r2SCAN+rVV10 run on otherwise adsorbate-free Si(001) 2×1 surface with one Ge atom in the subsurface directly under the adsorption site, reaction SiH3* → SiH2* + H* (decomposition of an adsorbed fragment; the group's H moves to a surface Si atom that is three or more bonds from its site) at the two atoms of one dimer (Si-SiH3 and Si-H), surface supercell of 2.36 nm² (remark: a bare dimer is flat rather than buckled in some state) finished: H–Si distance for the bond formed in the reaction, in the product = 1.49 Å